Simulation summary

| Crystal | Space group | Case | Method | Remark | Log10 of the solubility in I atoms per host atom (100 °C) | Log10 of the solubility in I atoms per host atom (400 °C) | Log10 of the solubility in I atoms per host atom (800 °C) |
|---|---|---|---|---|---|---|---|
| OsAl | Pm-3m | interstitial I, I takes a site of Al and pushes that atom out, under 1 bar of I2, if no compound forms | PBEsol on rescaled r²SCAN geometries | not checked against measurements; the lowest interstitial has a host atom off its site, which may take a high barrier to reach; the small cell strains the interstitial, raising its energy | -135.4 | -77.0 | -49.9 |
| cubic NiAl (nickel monoaluminide) | Pm-3m, No. 221 | iodine interstitial, I kicks out one Al and occupies its site, I2 partial pressure of 1 bar, neglecting compound formation | RPBE on rescaled r²SCAN geometries | not checked against measurements; the lowest interstitial has a host atom off its site, which may take a high barrier to reach; the small cell strains the interstitial, raising its energy | -126.8 | -71.7 | -46.1 |
| cubic Mo (molybdenum) | Im-3m, No. 229 | iodine interstitial, HI and H2 partial pressures of 1 bar each, compound formation neglected | RPBE on rescaled r²SCAN geometries | not checked against measurements; the small cell strains the interstitial, raising its energy | -149.8 | -85.2 | -55.1 |
| cubic RuSi (ruthenium monosilicide) | Pm-3m, No. 221 | iodine interstitial, I kicks out one Si and occupies its site, I2 partial pressure of 1 bar, neglecting compound formation | PBEsol on rescaled r²SCAN geometries | not checked against measurements; the small cell strains the interstitial, raising its energy | -159.9 | -90.4 | -58.1 |